Simulation summary

## amorphous oxide of In and Zn in the atomic ratio 1:2, O atom (bonded to 2 In and 2 Zn at 1.96 to 2.24 Å), defect-free, quenched sample 3
r2SCAN with semicore states results
remark: such values missed their lab check; a learned potential made the glass
quadrupole coupling C_Q of ¹⁷O: 2.73 MHz

## Co (Fm-3m), Mn-H pair (Mn on Co's site and interstitial H), 108-site supercell, 3.05 Å apart, sharing 3 host neighbours, H beside 6 Co
r2SCAN results
shortest H-Co distance: 1.80 Å